Relaxed structures from a DFT study of the reaction Y-O-H* + AlMe3 → Y-O-AlMe2* + CH4 (next cycle's ligand exchange; following O-H* + YCp3 → O-Y(C5H5)2* + CpH and then O-Y(C5H5)2* + H2O → O-Y(C5H5)(OH)* + CpH and then O-Y(C5H5)(OH)* + H2O → O-Y(OH)2* + CpH; the grafted Y is bonded to three O and one OH of the surface) on α-cristobalite SiO2(101) with 4.9 single silanols per nm²

They can include metastable forms, forms that only their symmetry keeps from distorting, and reference structures, such as a clean host or a free molecule. Many lattices were held, and may come from another functional. Learned potentials proposed many of the starting structures, and made any amorphous part.

A slab (1 Al, 3 C, 26 H, 66 O, 32 Si and 1 Y atoms), relaxed in r2SCAN+rVV10 with the first 40 atoms held:
129
Lattice="12.8567 0 0 -2.0524 12.6918 0 0 0 27.5" pbc="T T F"
H 7.08 2.814 6
H 3.353 5.987 6
H -0.375 9.16 6
H 8.755 12.333 6
H 1.73 0.184 6.474
H 10.859 3.357 6.474
H 7.132 6.53 6.474
H 3.405 9.703 6.474
O 5.86 1.102 7.332
O 2.133 4.275 7.332
O 11.262 7.448 7.332
O 7.535 10.621 7.332
Si 6.589 2.542 7.355
Si 2.862 5.715 7.355
Si -0.866 8.888 7.355
Si 8.264 12.061 7.355
Si 2.254 0.294 7.843
O 9.266 0.518 7.774
Si 11.383 3.467 7.843
O 5.539 3.691 7.774
Si 7.656 6.64 7.843
O 1.812 6.864 7.774
Si 3.929 9.813 7.843
O 10.942 10.037 7.774
O 0 2.816 7.898
O 9.129 5.989 7.898
O 5.402 9.162 7.898
O 1.675 12.335 7.898
Si 5.232 0.017 8.345
O 2.383 1.84 8.29
Si 1.505 3.19 8.345
O 11.512 5.013 8.29
Si 10.634 6.363 8.345
O 7.785 8.186 8.29
Si 6.907 9.536 8.345
O 4.058 11.358 8.29
O 7.806 2.577 8.414
O 4.078 5.75 8.414
O 0.351 8.923 8.414
O 9.48 12.096 8.414
Si 9.102 1.721 8.841
O 10.409 2.671 8.87
Si 5.382 4.896 8.852
O 6.682 5.854 8.863
Si 1.649 8.065 8.857
O 2.955 9.018 8.864
Si 10.78 11.238 8.861
O -0.775 12.194 8.864
O 5.28 0.619 9.84
O 10.644 6.999 9.827
O 6.924 10.197 9.816
O 1.526 3.779 9.852
O 8.85 1.135 10.322
O 5.226 4.337 10.357
O 1.447 7.492 10.353
O 10.579 10.691 10.37
Si 4.498 0.43 11.233
O 5.429 8.532 11.189
Si 6.225 9.939 11.238
O 1.628 11.734 11.249
O 0.024 2.179 11.321
Si 0.875 3.563 11.313
O 9.181 5.339 11.251
Si 9.97 6.757 11.268
O 3.588 1.727 11.488
O -0.116 4.809 11.608
O 8.946 7.962 11.599
O 5.189 11.144 11.566
Si 9.342 1.339 11.844
Si 5.655 4.579 11.901
Si 1.901 7.747 11.89
Si 11.033 10.877 11.92
O 10.79 0.668 12.042
O 3.374 7.127 12.142
O 9.482 2.899 12.232
O 7.117 3.956 12.222
O 2.016 9.312 12.237
O -0.365 10.26 12.175
O 5.77 6.151 12.266
O -1.748 12.438 12.348
O 5.628 0.396 12.439
Si 12.308 1.113 12.392
Si 8.685 4.296 12.394
O 11.128 6.765 12.396
Si 4.916 7.518 12.356
O 7.369 9.952 12.379
O 2.002 3.539 12.472
Si 1.18 10.694 12.45
Si -0.386 5.928 12.748
Si 8.692 9.088 12.739
Si 4.969 12.268 12.698
O 8.265 0.585 12.795
Si 3.379 2.719 12.78
O 4.589 3.816 12.829
O 0.854 6.959 12.846
O 9.957 10.085 12.842
O 12.395 1.866 13.838
O 5.137 8.268 13.794
O 8.963 4.939 13.865
O 1.492 11.35 13.861
O 3.377 1.864 14.114
H 6.045 8.247 14.135
O 4.642 11.547 14.139
H 9.89 4.943 14.153
O -0.733 5.189 14.163
O 8.31 8.373 14.154
H 4.67 10.577 14.154
H -0.335 4.322 14.304
H 8.718 7.524 14.356
H 6.45 2.455 14.474
H 12.083 1.384 14.61
Y 4.601 0.225 14.842
O 6.331 1.64 14.971
H 9.132 0.255 16.023
H 3.112 2.001 16.009
H 9.36 1.985 16.293
O 3.437 1.327 16.638
H 4.392 11.392 16.63
C 8.854 1.089 16.679
Al 6.908 1.365 16.682
C 3.902 12.266 17.074
H 2.829 12.022 17.178
H 4.016 1.781 17.268
H 5.429 3.449 17.296
H 9.281 0.887 17.667
C 6.118 2.782 17.834
H 4.211 12.245 18.13
H 6.892 3.444 18.241
H 5.58 2.403 18.715

A slab (1 Al, 3 C, 26 H, 66 O, 32 Si and 1 Y atoms), relaxed in r2SCAN+rVV10 with the first 40 atoms held:
129
Lattice="12.8567 0 0 -2.0524 12.6918 0 0 0 27.5" pbc="T T F"
H 7.08 2.814 6
H 3.353 5.987 6
H -0.375 9.16 6
H 8.755 12.333 6
H 1.73 0.184 6.474
H 10.859 3.357 6.474
H 7.132 6.53 6.474
H 3.405 9.703 6.474
O 5.86 1.102 7.332
O 2.133 4.275 7.332
O 11.262 7.448 7.332
O 7.535 10.621 7.332
Si 6.589 2.542 7.355
Si 2.862 5.715 7.355
Si -0.866 8.888 7.355
Si 8.264 12.061 7.355
Si 2.254 0.294 7.843
O 9.266 0.518 7.774
Si 11.383 3.467 7.843
O 5.539 3.691 7.774
Si 7.656 6.64 7.843
O 1.812 6.864 7.774
Si 3.929 9.813 7.843
O 10.942 10.037 7.774
O 0 2.816 7.898
O 9.129 5.989 7.898
O 5.402 9.162 7.898
O 1.675 12.335 7.898
Si 5.232 0.017 8.345
O 2.383 1.84 8.29
Si 1.505 3.19 8.345
O 11.512 5.013 8.29
Si 10.634 6.363 8.345
O 7.785 8.186 8.29
Si 6.907 9.536 8.345
O 4.058 11.358 8.29
O 7.806 2.577 8.414
O 4.078 5.75 8.414
O 0.351 8.923 8.414
O 9.48 12.096 8.414
Si 9.105 1.723 8.838
Si 5.382 4.893 8.848
O 10.41 2.673 8.869
O 6.68 5.854 8.863
Si 1.651 8.064 8.855
O 2.954 9.02 8.865
Si 10.78 11.238 8.856
O -0.776 12.195 8.866
O 5.294 0.633 9.837
O 10.657 7.014 9.821
O 6.889 10.19 9.827
O 1.514 3.781 9.851
O 8.885 1.137 10.325
O 5.224 4.291 10.334
O 1.458 7.47 10.343
O 10.57 10.676 10.357
Si 4.499 0.436 11.221
O 9.186 5.366 11.234
O 1.638 11.736 11.2
Si 0.884 3.585 11.325
Si 9.981 6.779 11.26
O 5.426 8.57 11.282
Si 6.232 9.967 11.283
O 0.05 2.191 11.371
O 3.586 1.73 11.491
O -0.111 4.825 11.626
O 8.962 7.987 11.592
O 5.226 11.191 11.647
Si 9.38 1.378 11.839
Si 5.684 4.555 11.863
Si 1.935 7.736 11.873
Si 11.059 10.859 11.894
O 10.812 0.68 12.083
O 3.393 7.09 12.13
O -0.338 10.234 12.119
O 9.549 2.939 12.202
O 7.151 3.932 12.169
O 5.808 6.132 12.17
O 2.057 9.308 12.18
O -1.708 12.423 12.31
Si 12.345 1.094 12.411
Si 8.704 4.309 12.367
O 11.133 6.781 12.395
Si 4.935 7.476 12.386
O 7.412 9.986 12.39
Si 1.208 10.676 12.39
O 5.607 0.388 12.452
O 2.033 3.586 12.46
Si 8.721 9.103 12.745
Si 4.99 12.344 12.741
O 8.274 0.683 12.799
Si 3.393 2.743 12.773
O 4.631 3.807 12.821
Si -0.374 5.96 12.752
O 0.871 6.984 12.84
O 9.999 10.087 12.849
O 8.958 4.946 13.846
O 1.488 11.342 13.802
O 12.48 1.755 13.901
O 5.138 8.056 13.883
O 3.348 1.899 14.111
H 9.88 4.946 14.148
O -0.728 5.261 14.184
H 6.048 8.163 14.193
O 8.358 8.383 14.16
O 4.685 11.765 14.247
H 8.751 7.521 14.341
H -0.187 4.51 14.452
H 11.982 1.336 14.608
Y 4.55 0.26 14.809
H 6.262 2.666 14.778
H 5.377 11.894 14.92
O 6.191 1.781 15.142
H 2.046 0.901 15.294
H 9.126 0.669 15.406
H -0.027 12.056 15.365
O 2.336 0.148 15.844
C 8.659 0.296 16.328
H 6.635 11.888 16.282
Al 6.917 1.203 16.705
H 3.411 11.453 16.693
H 9.351 0.541 17.144
C 3.452 12.451 17.166
H 4.471 0.045 17.425
H 7.642 3.42 17.798
C 6.949 2.612 18.065
H 3.885 12.22 18.148
H 5.97 3.078 18.221
H 7.279 2.235 19.04

A slab (17 H, 66 O, 32 Si and 1 Y atoms), relaxed in r2SCAN+rVV10 with the first 40 atoms held:
116
Lattice="12.8567 0 0 -2.0524 12.6918 0 0 0 27.5" pbc="T T F"
H 7.08 2.814 6
H 3.353 5.987 6
H -0.375 9.16 6
H 8.755 12.333 6
H 1.73 0.184 6.474
H 10.859 3.357 6.474
H 7.132 6.53 6.474
H 3.405 9.703 6.474
O 5.86 1.102 7.332
O 2.133 4.275 7.332
O 11.262 7.448 7.332
O 7.535 10.621 7.332
Si 6.589 2.542 7.355
Si 2.862 5.715 7.355
Si -0.866 8.888 7.355
Si 8.264 12.061 7.355
Si 2.254 0.294 7.843
O 9.266 0.518 7.774
Si 11.383 3.467 7.843
O 5.539 3.691 7.774
Si 7.656 6.64 7.843
O 1.812 6.864 7.774
Si 3.929 9.813 7.843
O 10.942 10.037 7.774
O 0 2.816 7.898
O 9.129 5.989 7.898
O 5.402 9.162 7.898
O 1.675 12.335 7.898
Si 5.232 0.017 8.345
O 2.383 1.84 8.29
Si 1.505 3.19 8.345
O 11.512 5.013 8.29
Si 10.634 6.363 8.345
O 7.785 8.186 8.29
Si 6.907 9.536 8.345
O 4.058 11.358 8.29
O 7.806 2.577 8.414
O 4.078 5.75 8.414
O 0.351 8.923 8.414
O 9.48 12.096 8.414
Si 9.106 1.721 8.849
Si 5.379 4.895 8.839
O 10.408 2.676 8.868
O 6.682 5.85 8.864
Si 1.652 8.061 8.854
O 2.952 9.021 8.864
Si 10.777 11.238 8.851
O -0.775 12.191 8.867
O 5.28 0.649 9.827
O 10.671 6.991 9.831
O 6.88 10.207 9.826
O 1.542 3.774 9.853
O 5.188 4.292 10.314
O 1.479 7.434 10.33
O 10.535 10.671 10.344
O 8.918 1.151 10.353
Si 4.528 0.443 11.236
O 1.698 11.723 11.226
O 0.06 2.176 11.344
Si 0.917 3.561 11.325
O 9.241 5.337 11.287
Si 10.034 6.751 11.286
O 5.488 8.54 11.267
Si 6.265 9.953 11.297
O 3.587 1.707 11.541
O -0.077 4.805 11.622
O 9.005 7.95 11.617
O 5.243 11.133 11.75
Si 5.685 4.534 11.829
Si 1.988 7.695 11.85
Si 9.417 1.353 11.878
Si 11.087 10.827 11.858
O 7.144 3.852 12.048
O -0.309 10.177 11.983
O 10.867 0.697 12.123
O 3.454 7.06 12.097
O 2.106 9.271 12.126
O 5.88 6.104 12.156
O 9.54 2.913 12.289
Si 1.221 10.614 12.347
O -1.662 12.384 12.297
O 5.668 0.441 12.418
Si 12.418 1.071 12.416
Si 8.668 4.272 12.351
O 11.192 6.751 12.414
Si 4.995 7.444 12.363
O 7.469 9.968 12.379
O 2.036 3.536 12.488
Si 8.771 9.085 12.748
O 8.325 0.623 12.835
Si 3.427 2.739 12.818
O 4.626 3.843 12.804
Si -0.306 5.929 12.765
O 0.944 6.944 12.836
O 10.059 10.053 12.849
Si 4.986 12.345 12.779
O 8.851 4.987 13.821
O 1.395 11.187 13.807
O -0.184 1.599 13.942
O 5.206 8.033 13.861
H -0.16 2.551 14.098
O 3.467 1.957 14.186
O -0.515 5.189 14.204
H 6.121 8.099 14.166
O 8.401 8.375 14.172
H 8.814 7.521 14.341
O 4.542 11.911 14.302
H 11.436 5.199 14.528
H 8.382 4.573 14.552
H 5.128 11.484 14.931
Y 4.233 0.117 14.957
H -0.372 11.848 14.995
H 1.344 0.65 15.102
O -0.178 12.64 15.518
O 4.99 0.016 16.842
H 3.071 12.655 17.785

A slab (1 Al, 2 C, 22 H, 66 O, 32 Si and 1 Y atoms), relaxed in r2SCAN+rVV10 with the first 40 atoms held:
124
Lattice="12.8567 0 0 -2.0524 12.6918 0 0 0 27.5" pbc="T T F"
H 7.08 2.814 6
H 3.353 5.987 6
H -0.375 9.16 6
H 8.755 12.333 6
H 1.73 0.184 6.474
H 10.859 3.357 6.474
H 7.132 6.53 6.474
H 3.405 9.703 6.474
O 5.86 1.102 7.332
O 2.133 4.275 7.332
O 11.262 7.448 7.332
O 7.535 10.621 7.332
Si 6.589 2.542 7.355
Si 2.862 5.715 7.355
Si -0.866 8.888 7.355
Si 8.264 12.061 7.355
Si 2.254 0.294 7.843
O 9.266 0.518 7.774
Si 11.383 3.467 7.843
O 5.539 3.691 7.774
Si 7.656 6.64 7.843
O 1.812 6.864 7.774
Si 3.929 9.813 7.843
O 10.942 10.037 7.774
O 0 2.816 7.898
O 9.129 5.989 7.898
O 5.402 9.162 7.898
O 1.675 12.335 7.898
Si 5.232 0.017 8.345
O 2.383 1.84 8.29
Si 1.505 3.19 8.345
O 11.512 5.013 8.29
Si 10.634 6.363 8.345
O 7.785 8.186 8.29
Si 6.907 9.536 8.345
O 4.058 11.358 8.29
O 7.806 2.577 8.414
O 4.078 5.75 8.414
O 0.351 8.923 8.414
O 9.48 12.096 8.414
Si 9.104 1.723 8.842
Si 5.374 4.892 8.848
O 10.41 2.673 8.869
O 6.683 5.843 8.866
Si 1.653 8.065 8.855
O 2.956 9.02 8.865
Si 10.776 11.239 8.855
O -0.775 12.191 8.868
O 5.285 0.647 9.829
O 1.546 3.808 9.831
O 10.687 6.955 9.846
O 6.908 10.189 9.829
O 8.899 1.144 10.335
O 5.14 4.31 10.33
O 1.478 7.481 10.351
O 10.537 10.691 10.358
O 5.615 8.416 11.24
O 1.808 11.646 11.229
Si 4.623 0.376 11.275
O 0.188 2.124 11.332
Si 0.97 3.55 11.308
O 9.31 5.277 11.347
Si 10.088 6.692 11.317
Si 6.33 9.862 11.299
O 3.631 1.589 11.634
O -0.088 4.728 11.647
O 9.056 7.886 11.652
Si 9.457 1.306 11.84
Si 5.714 4.453 11.834
O 5.254 10.983 11.769
O 7.186 3.783 11.898
Si 2.018 7.693 11.867
O -0.272 10.162 11.931
Si -1.74 10.805 11.867
O 10.931 0.667 11.971
O 3.49 7.055 12.052
O 9.567 2.844 12.319
O 5.877 6.008 12.26
O 2.122 9.247 12.264
O 5.814 0.362 12.392
Si 12.449 1.039 12.364
O 2.142 3.591 12.403
Si 8.674 4.197 12.366
O 11.264 6.717 12.431
Si 5.036 7.384 12.358
O 7.534 9.911 12.377
Si 1.237 10.609 12.362
O -1.626 12.354 12.358
O 8.451 0.482 12.797
Si 3.439 2.694 12.832
O 4.728 3.688 12.842
Si -0.251 5.873 12.773
O 0.997 6.893 12.843
Si 8.828 9.028 12.774
Si 5.097 12.241 12.764
O 10.114 10.007 12.863
O 5.189 8.065 13.831
O 1.315 11.267 13.799
O 12.565 1.623 13.903
O 8.701 4.869 13.851
H -0.383 2.578 14.034
O 3.224 1.989 14.228
O -0.405 5.056 14.178
H 6.086 8.111 14.189
O 8.476 8.327 14.202
H 8.772 7.416 14.318
O 4.945 11.711 14.339
H 6.782 2.285 14.403
H 8.352 4.297 14.55
H 4.529 10.843 14.453
H -0.288 5.535 15.002
H 8.394 2.025 15.118
Y 3.342 0.139 15.21
H 0.529 0.81 15.158
C 7.315 1.976 15.311
O 1.044 0.302 15.839
Al 6.769 0.193 15.998
H 7.074 2.714 16.09
O 3.024 12.679 16.228
H -1.645 12.44 16.299
H 6.917 11.802 16.809
C 5.928 11.984 17.248
H 5.543 11.015 17.586
H 6.091 12.583 18.152

A slab (1 Al, 2 C, 22 H, 66 O, 32 Si and 1 Y atoms), relaxed in r2SCAN+rVV10 with the first 40 atoms held:
124
Lattice="12.8567 0 0 -2.0524 12.6918 0 0 0 27.5" pbc="T T F"
H 7.08 2.814 6
H 3.353 5.987 6
H -0.375 9.16 6
H 8.755 12.333 6
H 1.73 0.184 6.474
H 10.859 3.357 6.474
H 7.132 6.53 6.474
H 3.405 9.703 6.474
O 5.86 1.102 7.332
O 2.133 4.275 7.332
O 11.262 7.448 7.332
O 7.535 10.621 7.332
Si 6.589 2.542 7.355
Si 2.862 5.715 7.355
Si -0.866 8.888 7.355
Si 8.264 12.061 7.355
Si 2.254 0.294 7.843
O 9.266 0.518 7.774
Si 11.383 3.467 7.843
O 5.539 3.691 7.774
Si 7.656 6.64 7.843
O 1.812 6.864 7.774
Si 3.929 9.813 7.843
O 10.942 10.037 7.774
O 0 2.816 7.898
O 9.129 5.989 7.898
O 5.402 9.162 7.898
O 1.675 12.335 7.898
Si 5.232 0.017 8.345
O 2.383 1.84 8.29
Si 1.505 3.19 8.345
O 11.512 5.013 8.29
Si 10.634 6.363 8.345
O 7.785 8.186 8.29
Si 6.907 9.536 8.345
O 4.058 11.358 8.29
O 7.806 2.577 8.414
O 4.078 5.75 8.414
O 0.351 8.923 8.414
O 9.48 12.096 8.414
Si 9.105 1.722 8.851
O 10.411 2.672 8.868
Si 5.378 4.896 8.853
O 6.683 5.85 8.864
Si 1.647 8.064 8.854
O 2.957 9.013 8.867
Si 10.775 11.239 8.851
O -0.775 12.19 8.869
O 5.278 0.626 9.842
O 1.542 3.788 9.84
O 10.672 6.996 9.827
O 6.955 10.169 9.828
O 1.425 7.481 10.344
O 10.511 10.685 10.344
O 8.899 1.164 10.356
O 5.184 4.362 10.361
O 9.245 5.305 11.246
O 5.523 8.474 11.235
O 1.759 11.65 11.238
Si 4.589 0.373 11.284
O 0.097 2.147 11.329
Si 0.922 3.552 11.307
Si 10.03 6.722 11.274
Si 6.306 9.889 11.267
O 3.625 1.615 11.622
O -0.102 4.765 11.611
O 8.998 7.915 11.623
O 5.266 11.077 11.61
Si 9.402 1.341 11.884
Si 5.674 4.533 11.895
Si 1.928 7.682 11.87
O -0.32 10.161 11.928
Si 11.075 10.814 11.855
O 3.405 7.036 12.035
O 10.867 0.693 12.072
O 7.156 3.914 12.073
O 9.521 2.89 12.33
O 5.791 6.094 12.348
Si 4.926 7.456 12.342
O 2.059 9.235 12.27
O -1.674 12.366 12.326
O 5.751 0.333 12.437
Si 12.409 1.055 12.386
O 2.069 3.55 12.432
Si 8.695 4.278 12.381
O 11.188 6.727 12.399
O 7.456 9.899 12.405
Si 1.184 10.609 12.368
Si 5.059 12.221 12.726
O 8.354 0.543 12.83
Si 3.407 2.701 12.835
O 4.648 3.755 12.844
Si -0.341 5.875 12.767
Si 8.783 9.04 12.765
O 10.059 10.025 12.843
O 0.926 6.874 12.854
O 5.087 8.299 13.747
O 1.247 11.261 13.805
O -0.246 1.624 13.92
O 8.978 4.91 13.858
H 8.681 5.813 14.032
H -0.284 2.581 14.058
H 4.883 10.433 14.067
O 3.253 1.977 14.228
O -0.584 5.108 14.186
O 8.553 8.275 14.188
O 4.92 11.403 14.171
H 11.347 5.086 14.462
H 4.675 7.966 14.553
H 7.722 8.473 14.631
Y 3.424 0.123 15.213
H 0.615 0.812 15.177
H 8.227 1.204 15.838
O 1.134 0.317 15.861
Al 4.674 11.814 16.13
O 3.108 12.517 16.194
H 7.164 12.477 16.176
H 3.919 9.337 16.269
C 8.276 0.287 16.438
H 5.693 9.409 16.388
H -1.556 12.502 16.371
C 4.761 9.911 16.684
H 8.365 0.605 17.484
H 4.69 9.795 17.771

A slab (1 Al, 2 C, 22 H, 66 O, 32 Si and 1 Y atoms), relaxed in r2SCAN+rVV10 with the first 40 atoms held:
124
Lattice="12.8567 0 0 -2.0524 12.6918 0 0 0 27.5" pbc="T T F"
H 7.08 2.814 6
H 3.353 5.987 6
H -0.375 9.16 6
H 8.755 12.333 6
H 1.73 0.184 6.474
H 10.859 3.357 6.474
H 7.132 6.53 6.474
H 3.405 9.703 6.474
O 5.86 1.102 7.332
O 2.133 4.275 7.332
O 11.262 7.448 7.332
O 7.535 10.621 7.332
Si 6.589 2.542 7.355
Si 2.862 5.715 7.355
Si -0.866 8.888 7.355
Si 8.264 12.061 7.355
Si 2.254 0.294 7.843
O 9.266 0.518 7.774
Si 11.383 3.467 7.843
O 5.539 3.691 7.774
Si 7.656 6.64 7.843
O 1.812 6.864 7.774
Si 3.929 9.813 7.843
O 10.942 10.037 7.774
O 0 2.816 7.898
O 9.129 5.989 7.898
O 5.402 9.162 7.898
O 1.675 12.335 7.898
Si 5.232 0.017 8.345
O 2.383 1.84 8.29
Si 1.505 3.19 8.345
O 11.512 5.013 8.29
Si 10.634 6.363 8.345
O 7.785 8.186 8.29
Si 6.907 9.536 8.345
O 4.058 11.358 8.29
O 7.806 2.577 8.414
O 4.078 5.75 8.414
O 0.351 8.923 8.414
O 9.48 12.096 8.414
Si 9.105 1.723 8.842
Si 5.374 4.891 8.847
O 10.41 2.674 8.869
O 6.683 5.842 8.866
Si 1.653 8.065 8.855
O 2.956 9.02 8.865
Si 10.776 11.239 8.856
O -0.775 12.191 8.868
O 5.283 0.644 9.83
O 1.546 3.807 9.832
O 10.69 6.957 9.846
O 6.908 10.19 9.829
O 8.901 1.146 10.336
O 5.139 4.304 10.328
O 1.478 7.483 10.352
O 10.537 10.693 10.36
O 5.61 8.418 11.235
O 1.804 11.648 11.237
Si 4.621 0.378 11.277
O 0.193 2.119 11.334
Si 0.969 3.549 11.309
O 9.306 5.275 11.332
Si 10.088 6.688 11.314
Si 6.328 9.863 11.298
O 3.632 1.594 11.634
O -0.093 4.723 11.646
O 9.057 7.883 11.649
Si 9.458 1.309 11.84
Si 5.714 4.45 11.831
O 5.254 10.985 11.771
O 7.186 3.779 11.897
Si 2.016 7.694 11.869
O -0.274 10.16 11.937
Si -1.743 10.802 11.871
O 10.932 0.67 11.973
O 3.489 7.055 12.053
O 5.879 6.007 12.245
O 9.568 2.847 12.318
O 2.119 9.248 12.269
O 5.813 0.365 12.392
Si 12.451 1.038 12.368
O 2.142 3.594 12.403
Si 8.674 4.2 12.358
O 11.258 6.702 12.434
Si 5.037 7.381 12.351
O 7.531 9.907 12.377
Si 1.234 10.61 12.369
O -1.629 12.35 12.366
O 8.451 0.486 12.798
Si 3.44 2.697 12.832
O 4.728 3.691 12.845
Si -0.25 5.868 12.775
O 0.997 6.891 12.843
Si 8.824 9.022 12.772
Si 5.098 12.245 12.762
O 10.109 10 12.863
O 8.704 4.882 13.838
O 5.201 8.052 13.827
O 1.31 11.267 13.808
O 12.568 1.624 13.906
H -0.392 2.578 14.036
O 3.223 1.989 14.226
O -0.392 5.065 14.189
H 6.103 8.097 14.174
O 8.462 8.313 14.195
H 8.775 7.408 14.314
O 4.946 11.721 14.34
H 6.796 2.278 14.372
H 8.35 4.319 14.542
H 4.518 10.86 14.457
H -0.084 5.499 14.988
H 8.392 2.065 15.132
Y 3.336 0.142 15.216
H 0.529 0.831 15.169
C 7.31 1.995 15.298
O 1.044 0.337 15.861
Al 6.77 0.212 15.991
H 7.031 2.741 16.055
O 5.077 0.005 16.223
H -1.652 12.531 16.371
H 6.915 11.822 16.833
C 5.918 12.004 17.251
H 5.522 11.033 17.572
H 6.063 12.593 18.165

A slab (1 Al, 2 C, 22 H, 66 O, 32 Si and 1 Y atoms), relaxed in r2SCAN+rVV10 with the first 40 atoms held:
124
Lattice="12.8567 0 0 -2.0524 12.6918 0 0 0 27.5" pbc="T T F"
H 7.08 2.814 6
H 3.353 5.987 6
H -0.375 9.16 6
H 8.755 12.333 6
H 1.73 0.184 6.474
H 10.859 3.357 6.474
H 7.132 6.53 6.474
H 3.405 9.703 6.474
O 5.86 1.102 7.332
O 2.133 4.275 7.332
O 11.262 7.448 7.332
O 7.535 10.621 7.332
Si 6.589 2.542 7.355
Si 2.862 5.715 7.355
Si -0.866 8.888 7.355
Si 8.264 12.061 7.355
Si 2.254 0.294 7.843
O 9.266 0.518 7.774
Si 11.383 3.467 7.843
O 5.539 3.691 7.774
Si 7.656 6.64 7.843
O 1.812 6.864 7.774
Si 3.929 9.813 7.843
O 10.942 10.037 7.774
O 0 2.816 7.898
O 9.129 5.989 7.898
O 5.402 9.162 7.898
O 1.675 12.335 7.898
Si 5.232 0.017 8.345
O 2.383 1.84 8.29
Si 1.505 3.19 8.345
O 11.512 5.013 8.29
Si 10.634 6.363 8.345
O 7.785 8.186 8.29
Si 6.907 9.536 8.345
O 4.058 11.358 8.29
O 7.806 2.577 8.414
O 4.078 5.75 8.414
O 0.351 8.923 8.414
O 9.48 12.096 8.414
Si 9.107 1.721 8.846
Si 5.383 4.896 8.842
O 10.41 2.674 8.867
O 6.679 5.857 8.862
Si 1.651 8.062 8.854
O 2.952 9.022 8.864
Si 10.775 11.236 8.852
O -0.775 12.19 8.868
O 5.278 0.641 9.836
O 10.672 7.021 9.816
O 6.881 10.204 9.825
O 1.526 3.761 9.862
O 8.908 1.143 10.343
O 5.232 4.298 10.327
O 1.473 7.443 10.334
O 10.521 10.65 10.334
Si 4.51 0.44 11.234
O 9.228 5.34 11.207
O 1.663 11.731 11.221
Si 0.895 3.553 11.336
Si 10.003 6.762 11.253
O 5.423 8.578 11.262
Si 6.246 9.964 11.287
O 0.048 2.168 11.371
O 3.586 1.715 11.551
O -0.096 4.799 11.634
O 8.963 7.95 11.59
O 5.243 11.172 11.712
Si 5.711 4.577 11.846
Si 9.413 1.374 11.862
Si 1.953 7.709 11.862
Si 11.059 10.81 11.854
O -0.337 10.157 11.979
O 10.846 0.689 12.115
O 7.171 3.939 12.135
O 3.416 7.077 12.136
O 2.079 9.286 12.144
O 9.564 2.935 12.233
O 5.852 6.154 12.153
Si 1.179 10.622 12.342
O -1.673 12.371 12.259
O 5.633 0.425 12.446
Si 12.398 1.047 12.427
Si 8.721 4.311 12.356
O 11.158 6.773 12.384
Si 4.957 7.481 12.371
O 7.433 9.961 12.385
O 2.033 3.555 12.489
Si -0.357 5.943 12.75
Si 8.736 9.068 12.74
O 8.299 0.673 12.822
Si 3.432 2.775 12.801
O 4.631 3.87 12.794
O 0.894 6.96 12.836
O 10.022 10.042 12.838
Si 4.993 12.364 12.758
O 8.967 4.993 13.819
O 1.357 11.22 13.794
O -0.263 1.624 13.936
O 5.184 8.082 13.864
H 9.885 4.975 14.131
O 3.483 2.003 14.189
O -0.718 5.247 14.184
H 6.103 8.125 14.165
O 8.363 8.344 14.153
H 8.725 7.462 14.304
O 4.576 11.9 14.282
H -0.23 4.45 14.418
H 0.278 1.096 14.539
Y 4.338 0.075 14.838
H 5.133 11.382 14.877
H 2.309 1.513 15.316
O 2.036 0.661 15.744
H 5.025 9.899 16.224
H 6.111 11.251 16.624
H 2.026 0.795 16.698
O 2.842 12.423 16.794
C 5.349 10.57 17.032
H 5.881 9.938 17.749
Al 3.837 11.543 17.835
C 3.551 11.523 19.761
H 2.572 11.918 20.045
H 3.644 10.518 20.185
H 4.304 12.138 20.269
